Simulation summary

| Formula | Space group | System | expt. | Functional | Result |
|---|---|---|---|---|---|
| Tl2PbHfSe4 | C2/c, No. 15 | - | - | r2SCAN+rVV10 | number of 5d electrons per hafnium atom in filled states 2.6; number of 4p electrons per selenium atom in filled states 4.6; occupied Se 4p band centre relative to the VBM -2.81 eV |
| LaCuFeO4(O2) | P1, No. 1 | - | - | HSE06 | size of the largest magnetic moment inside any iron atomic sphere 3.82 μB; size of the largest magnetic moment inside any oxygen atomic sphere 0.33 μB |
| Mg2RuB6 | Pbam, No. 55 | Mössbauer hyperfine parameters of 99Ru | - | r2SCAN | Ru isomer shift δ (vs. Ru metal) -0.19 mm/s; Ru quadrupole coupling constant 0.40 mm/s; EFG tensor eigenvalue Vzz for Ru 5.21 ×10²¹ V/m²; η of the EFG at Ru 0.58 |
| SrLaCuTe2Se | Cmcm | - | - | r2SCAN+rVV10 | number of 5d electrons per lanthanum atom in filled states 2.0; number of 4f electrons per lanthanum atom in filled states 0.2; occupied La 4f band centre relative to the VBM -1.33 eV; number of 3d electrons per copper atom in filled states 9.8; occupied Cu 3d band centre relative to the VBM -1.86 eV; number of 5s electrons per tellurium atom in filled states 1.8 |
| NiH4I2O10·6H2O | P21/c, No. 14 | - | - | r2SCAN+rVV10 | formation energy -0.86 eV atom⁻¹ |
| Li2BaSnS4 | I-42m | - | - | r2SCAN | splitting of the top two valence bands 0.32 eV |
| CaCo2RhSi2 | Imma, No. 74 | - | - | r2SCAN | number of 3d electrons per cobalt atom in filled states 8.1; occupied Co 3d band centre relative to EF -1.51 eV; number of 4d electrons per rhodium atom in filled states 8.6; occupied Rh 4d band centre relative to EF -2.67 eV; number of 3p electrons per silicon atom in filled states 3.0; occupied Si 3p band centre relative to EF -3.90 eV |
| YAcCo4B4 | P4/mmm, No. 123 | - | - | r2SCAN | average QTAIM atomic volume of Y 13.9 Å³; average QTAIM atomic volume of Ac 23.3 Å³; average QTAIM atomic volume of Co 11.5 Å³; average QTAIM atomic volume of B 11.3 Å³ |
| Sc6RuIn5 | Cmmm, No. 65 | - | - | r2SCAN | optical dielectric constant (real part, 633 nm) 0.82; ε2 at 633 nm 20 |
| PuPb3 | Pm-3m, No. 221 | - | density 12.86 g/cm³ (probably ordered AuCu3 type, X-ray) | r2SCAN | D_calc 12.5 g/cc |
| Ca3UO6 | P21/c | - | - | r2SCAN shifted to the HSE06 gap | refractive index (589 nm, 16° from c) 1.95; b-axis refractive index at 589 nm 1.96; n (λ = 589 nm, E at 18° to a) 1.98 |
| Y2Fe2B2CN | P4mm, No. 99 | - | - | r2SCAN | number of 4d electrons per yttrium atom in filled states 1.7; occupied Y 4d band centre relative to EF -3.32 eV; number of 3d electrons per iron atom in filled states 6.7; occupied Fe 3d band centre relative to EF -2.23 eV; number of 2p electrons per boron atom in filled states 2.4; occupied B 2p band centre relative to EF -4.12 eV |